formula; symmetry; case; functional; remark; result
gas-phase SiCl2⁺ production via e⁻ + SiCl2(PH3) → SiCl2⁺ + PH3 + 2e⁻; -; -; PBE0-D3(BJ)//ωB97X-D3(BJ); not checked against measurements; thermochemical threshold energy at 0 K 9.93 eV
Ga-doped rutile TiO2 with 2 Ga replacing Ti and 1 O vacancy per 8 formula units; -; pseudomorphic (101) film on IrO2, lowest-energy arrangement identified, space group P1, parent rutile axes, single-domain constant-strain response at 0 K; LDA; "the same calculation in r2SCAN+rVV10 missed its lab check; for one orientation of the dopants; r2SCAN+rVV10 missed a lab check of how strain shifts anatase's soft mode; undoped rutile TiO2 comes out much too soft"; "polarization induced by 1 MV/cm (normal to the film, in the softer sense) 6.92 μC/cm²; energy density stored at 1 MV/cm (normal to the film, in the softer sense) 3.47 J/cm³"
Au_4/β-Si3N4(0001) (bare surface); -; lowest-energy 3D or upright configuration; r²SCAN+rVV10; the surface is metastable, as it has a lower form; "shortest Au-Au distance within the cluster 2.53 Å; shortest distance to a surface N atom 2.07 Å; net Bader charge on the cluster -0.73 e; net Hirshfeld spin moment on the cluster 1.0 μB; adhesion energy against the free cluster frozen in this shape (positive if bound) 7.91 eV"
the gas-phase dissociative electron attachment e⁻ + SnCl4(OMe2) → SnCl3(OMe2) + Cl⁻; -; -; B2GP-PLYP-D3(BJ)//ωB97X-D3(BJ); not checked against measurements; thermochemical threshold energy at 0 K -0.11 eV
the reaction TiNCl2* → TiNCl* + Cl* on N/Ti-terminated TiN(100); -; -; rev-vdW-DF2; -; "Ti-Cl distance in the transition state (breaking bond) 3.98 Å; magnitude of the transition state's imaginary frequency (rigid slab) 53 cm-1; net Bader charge on the adsorbate in the transition state -0.95 e; zero-point correction to the forward barrier -0.02 eV"
AlCo; Pm-3m, #221; freestanding [111]-oriented nanowire, 1.26 nm in diameter,, Al27Co27 per period, 54 atoms in total; r²SCAN on rescaled PBEsol geometries; functionals differ widely on its moments; density of states at the Fermi level 0.383 states/(eV atom)
aqueous conversion of [Bi(C2H5NO2)(OH)(H2O)3]²⁺ (distorted pentagonal pyramidal, singlet, ligand bound by 2 carboxyl O, protonated at amine N) to [Bi(C2H5NO2)(OH)(H2O)3]²⁺ (square pyramidal, singlet, ligand bound by 1 carboxyl O, protonated at amine N); -; ligand, in any protonation state: glycinate; PBE0-D3(BJ)/SMD//B3LYP-D4 with no outer waters; not checked against measurements; standard Gibbs energy change at 25 °C 2.9 kJ/mol
free-standing HfO2 slab (parent phase: monoclinic P21/c, orientation: (100), cation layers: 6); -; 1 × (O → 2 Cl) per face per cell, cell area 27 Å²; HSE06 on r²SCAN+rVV10 geometries; "not checked against measurements; the k-mesh can miss a band edge"; electron affinity (from the bulk band edge, mean of both faces) 3.71 eV
wurtzite BeO; P63mc, #186; interstitial Ni atom (Ni_i); r2SCAN; -; "distance from the Ni atom to its nearest neighbour, O (charge +3) 1.82 Å; distance from the Ni atom to its nearest neighbour, O (charge +2) 1.85 Å; distance from the Ni atom to its nearest neighbour, O (charge +1) 1.86 Å; distance from the Ni atom to its nearest neighbour, O (charge 0) 1.76 Å; distance from the Ni atom to its nearest neighbour, O (charge -1) 1.77 Å; distance from the Ni atom to its nearest neighbour, O (charge -2) 1.79 Å"
a free-standing (010) film of 6 cation layers cut from monoclinic (P21/c) ZrO2; -; with 2 HF taken up on each face per 27 Å² cell; r²SCAN+rVV10; not checked against measurements; "surface energy (mean of both faces, relative to the crystal and free HF at 0 K) -0.85 J/m²; energy relative to the bulk monoclinic (P21/c) phase and free HF at 0 K -236.2 meV per cation; energy change from the bare film (per HF taken up, negative if favorable) -2.048 eV"
gas-phase dissociative ionization e⁻ + MnMe(CO)3 → Mn(CO)3 + CH3⁺ + 2 e⁻; -; -; PBE0-D3(BJ)//ωB97X-D3(BJ); "not checked against measurements; a ground state's spin is unsure"; thermochemical threshold energy at 0 K 11.85 eV
surface reaction Ti(N(CH3)2)2Cl2(ads) + AlH2(ads) → Ti(N(CH3)2)2Cl(ads) + AlH2Cl(ads) on aluminum-terminated γ-TiAl(110); -; -; harmonic transition-state theory on optB88-vdW//rev-vdW-DF2; the same calculation in rev-vdW-DF2 missed its lab check on barriers; "log10 of the forward rate constant in s⁻¹ (200 °C, per site at unit coverages) 7.1; log10 of the forward rate constant in s⁻¹ (300 °C, per site at unit coverages) 8.1; log10 of the forward rate constant in s⁻¹ (400 °C, per site at unit coverages) 8.8"
gas-phase dissociative ionization e⁻ + Co(EtCp)H → CoH⁺ + EtCp + 2 e⁻; -; -; r²SCAN-D4//ωB97X-D3(BJ); not checked against measurements; thermochemical threshold energy at 0 K 11.38 eV
W(110) with 0.9×10¹⁴ cm⁻² F adsorbed on the terrace; -; etch step *W + *F → WF(g) (the W is an adatom, and takes F from the terrace), 1.13 nm² supercell; transition-state theory on r²SCAN+rVV10; "not checked against measurements; a higher saddle may lie on the way; the products lie above the transition state; the saddle may be that of another motion"; "log10 of the rate constant of crossing the barrier in s⁻¹ (25 °C) 6.1; log10 of the rate constant of crossing the barrier in s⁻¹ (250 °C) 9.0; log10 of the rate constant of crossing the barrier in s⁻¹ (600 °C) 10.6"
SiCl adlayer on the Ni(111) surface; -; supercell area of 0.85 nm²; rev-vdW-DF2; not checked against measurements; "mean formation energy per adsorbate (1.2 per nm², against SiH4(g), HCl(g) and H2(g)) -2.25 eV; mean formation energy per adsorbate (3.5 per nm², against SiH4(g), HCl(g) and H2(g)) -2.26 eV; mean formation energy per adsorbate (4.7 per nm², against SiH4(g), HCl(g) and H2(g)) -2.28 eV; mean formation energy per adsorbate (5.9 per nm², against SiH4(g), HCl(g) and H2(g)) -2.27 eV; mean formation energy per adsorbate (7.1 per nm², against SiH4(g), HCl(g) and H2(g)) -2.26 eV; mean formation energy per adsorbate (8.3 per nm², against SiH4(g), HCl(g) and H2(g)) -2.23 eV"
InGaZnO4 in the amorphous state; -; "Zn atom (bonded to 5 O; to 4 O without the defect; 3.28 Å from the defect) at interstitial H (charge -1; as H on metal; nearest metals In at 1.9 Å, In at 2.0 Å, Zn at 3.3 Å, Zn at 3.3 Å and Ga at 3.3 Å)"; HSE06 on r²SCAN geometries; "such values missed their lab check; a learned potential made the glass; usually not the lowest form at this charge"; quadrupole coupling C_Q of ⁶⁷Zn -19.7 MHz
Pt9Sc5Si7; P-6, #174; after r2SCAN structural relaxation; HSE06 + Boltzmann transport with a constant mean free path; "the same calculation in r2SCAN missed its lab check; so anisotropic that a polycrystal's value can lie far from the mean"; "ordinary weak-field Hall coefficient at 295 K (negative if electron-like) (field along a) 32.5 ×10⁻¹⁰ m³/C; ordinary weak-field Hall coefficient at 295 K (negative if electron-like) (field along c) -22.8 ×10⁻¹⁰ m³/C; ordinary weak-field Hall coefficient at 295 K (negative if electron-like) (averaged over directions) 14.1 ×10⁻¹⁰ m³/C"
CH3C(O)CC(CH3)O ligand detachment from Rh(CH3C(O)CC(CH3)O)(CO)2* to give Rh(CO)2* and CH3C(O)CC(CH3)O* on the Al/Rh termination of RhAl(110); -; -; optB88-vdW//rev-vdW-DF2; this method puts whole depositions too far uphill; reaction energy (each species adsorbed separately) -0.47 eV
PTa; I41md, #109; freestanding [100]-oriented nanowire, 0.6 nm in diameter,, 6 atoms per unit cell, composition Ta3P3, T = 300 K, transport along the wire axis; r2SCAN; not checked against measurements; "ballistic conductance 5.00 G₀; ballistic conductance per cross-sectional area 1.36 ×10¹⁵ S/m²; ratio to the bulk's ballistic conductance per area 26.7; ratio to the bulk's conductivity (at the same constant relaxation time) 28.2"
conversion of MoO(NH2)Cl4* and H* to MoO(NH2)Cl3* and HCl* on the mixed Mo–N termination of β-Mo2N(001); -; -; r²SCAN+rVV10//rev-vdW-DF2; "the same calculation in rev-vdW-DF2 missed its lab check; may include the slab's own magnetism; a much lower path may exist; only an estimate, as no saddle converged"; activation barrier from the separately adsorbed reactants 1.41 eV
amorphous SiO2 film surface with an areal OH density of 4.1/nm²; -; full inhibitor layer of (diethylamino)trimethylsilane (bound by SiMe3(NEt2) + H* → SiC3H9* + C4H11N), A = 1.45 nm², θ = 2.8 molecules nm⁻²; r²SCAN+rVV10; "one patch of a glass that a learned potential made; the slab has a lower form"; "highest occupied level of the slab (relative to vacuum) -6.93 eV; lowest unoccupied level of the slab (relative to vacuum) -1.23 eV"
MgF2(110); -; reaction Mg(HCOO)* + F* + HCOOH(g) → Mg(HCOO)2* + HF(g) at a top Mg atom (originally bonded to 5 F), 1.58 nm² cell; r²SCAN+rVV10; "not checked against measurements; a state may be metastable"; reaction energy of the ligand's uptake 0.20 eV
isolated system of one neutral neon atom and one neutral germanium atom; -; lowest-energy state found, with respect to the isolated atoms; scalar-relativistic ωB97M-V; not checked against measurements; "interaction energy (1.6 Å apart) 3.430 eV; interaction energy (1.8 Å apart) 1.573 eV; interaction energy (2 Å apart) 0.717 eV; interaction energy (2.2 Å apart) 0.312 eV; interaction energy (2.4 Å apart) 0.122 eV; interaction energy (2.6 Å apart) 0.037 eV"
reaction CH2CCH* → CH2C* + CH* on Si/Ti-terminated C54-TiSi2(131) (axes a < b < c); -; -; harmonic transition-state theory on RPBE//rev-vdW-DF2; a much lower path may exist; "log10 of the forward rate constant in s⁻¹ (200 °C) 2.4; log10 of the forward rate constant in s⁻¹ (300 °C) 4.4; log10 of the forward rate constant in s⁻¹ (400 °C) 5.7; log10 of the backward rate constant in s⁻¹ (300 °C, per site at unit coverages) 4.1"